DFT results

Within RPBE, near-interface V_O, SiO2 on the polar faces of Al0.25Ga0.75N (1.1 Å into the amorphous SiO2 from interface 2, the N face, (000-1), of Al0.25Ga0.75N against SiO2, total charge 0, reaction: Si-Si + H2O → Si-OH + H-Si) (remark: one path at one site in one model; the bonds that change differ from those named; an end point may not be fully relaxed; more than one step, with one saddle converged; not checked against measurements) is found to have an ETS relative to neutral site + H2O(g) of 2.40 eV.